## Rb8SeSTe2 [No. 10]
PBEsol results
B0: 15 GPa

## Ti2Ta4Nb [No. 2]
PET-MAD-S 1.6 (machine-learned potential) results
B0: 128 GPa

## Sc4AsTe4 [No. 12]
PBEsol results
B0: 54 GPa

## Nb2Mo2CN3 [P2/m]
PET-MAD-S 1.6 (machine-learned potential) results
B0: 275 GPa